Simulation summary

Q: What does r2SCAN meta-GGA give for the (201) surface of LiNd2Si2 in P4/mbm?
A: The surface energy γ is 1.03 J m-2.

Task: estimate the r2SCAN meta-GGA result for L21 Co2VSi.
Answer: bulk modulus 242 GPa